Calculated properties

LaPtSb in #194 was studied in r²SCAN+rVV10, where its interband imaginary permittivity ε″ at 0.5 eV equals 20, its interband imaginary permittivity ε″ at 0.75 eV equals 5.8, its interband imaginary permittivity ε″ at 1 eV equals 33, its interband imaginary permittivity ε″ at 1.25 eV equals 27, its interband imaginary permittivity ε″ at 1.5 eV equals 16 and its interband imaginary permittivity ε″ at 2 eV equals 17.
Within DFT (r2SCAN), Sr$_2$Zn$_6$Sn$_3$ in #189 is found to have an interband imaginary permittivity ε″ at 3 eV of 21 and an interband imaginary permittivity ε″ at 5 eV of 4.9.